Computed values

We ran GGA-PBEsol on randomly placed Rh vacancies in rhodium monosilicide (space group Pnma) (3.0 per 100 lattice sites, or 6% of the Rh sites) and found that its shortest distance from Rh to the nearest Rh is 2.82 Å, its shortest distance from Rh to the nearest Si is 2.33 Å and its shortest distance from Si to the nearest Si is 2.50 Å.